Simulation summary

a single Bi adatom on Al(100) by r2SCAN+rVV10 => distance to the nearest Al atom (at its lowest site) 2.87 Å, height above the clean surface's outermost atom (at its lowest site) 1.95 Å, magnitude of its Hirshfeld spin moment (at its lowest site) 0.00 μB